Calculations on Sc2B2Se [P-6m2] with DFT-r2SCAN yield a ρ of 4.61 g/cm³, an energy relative to competing phases of 137 meV per atom and a DOS at the Fermi level of 0.39 per eV per atom.

With DFT-r2SCAN, we obtain for Fe5CoB2 [No. 31] a ρ of 7.61 g/cm³, an energy relative to competing phases of 103 meV per atom, an atomization energy per atom of 5.19 eV atom⁻¹ and a DOS at the Fermi level of 0.50 per eV per atom.

Calculations on chalcopyrite MgSiN2 [No. 122] with r2SCAN+rVV10 yield a ρ of 3.17 g/cm³, an energy relative to competing phases of 33 meV per atom and an atomization energy per atom of 5.45 eV atom⁻¹. Measurements on MgSiN2 (Pna21) find a density of 3140 kg/m³, or 3.14 g/cm³ (ceramic, 300 K).

With DFT-r2SCAN, we obtain for Pt5BeSi2 [No. 129] a ρ of 14.95 g/cm³, an energy relative to competing phases of 19 meV per atom, an atomization energy per atom of 5.94 eV atom⁻¹ and a DOS at the Fermi level of 0.24 per eV per atom.

With DFT-r2SCAN, we obtain for CaPr2Ni2 [No. 187] a ρ of 5.00 g/cm³, an energy relative to competing phases of 3 meV per atom and a DOS at the Fermi level of 0.83 per eV per atom.

With DFT-r2SCAN, we obtain for KNbMo2Si6N12 [No. 155] a ρ of 4.15 g/cm³, an energy relative to competing phases of -31 meV per atom and an atomization energy per atom of 5.89 eV atom⁻¹.

Calculations on MgGaSbSe [No. 25] with r2SCAN+rVV10 yield a ρ of 4.45 g/cm³, an energy relative to competing phases of 83 meV per atom and an atomization energy per atom of 3.34 eV atom⁻¹.

With DFT-r2SCAN, we obtain for beta-NaFeO2-type CdGeN2 a ρ of 6.72 g/cm³, an energy relative to competing phases of -10 meV per atom and an atomization energy per atom of 3.72 eV atom⁻¹.

With DFT-r2SCAN, we obtain for Zr8Tc [No. 155] a ρ of 6.90 g/cm³, an energy relative to competing phases of 129 meV per atom, an atomization energy per atom of 5.72 eV atom⁻¹ and a DOS at the Fermi level of 1.29 per eV per atom.

Calculations on BeB2O4 [No. 14] with DFT-r2SCAN yield a ρ of 3.19 g/cm³, an energy relative to competing phases of 36 meV per atom and an atomization energy per atom of 6.60 eV atom⁻¹.

Calculations on Li4Cu2O [No. 129] with DFT-r2SCAN yield a ρ of 3.78 g/cm³, an energy relative to competing phases of 118 meV per atom, an atomization energy per atom of 3.17 eV atom⁻¹ and a DOS at the Fermi level of 0.22 per eV per atom.

With r2SCAN+rVV10, we obtain for SrMgH4 [Cmc21] a ρ of 2.62 g/cm³, an energy relative to competing phases of -4 meV per atom and an atomization energy per atom of 2.69 eV atom⁻¹.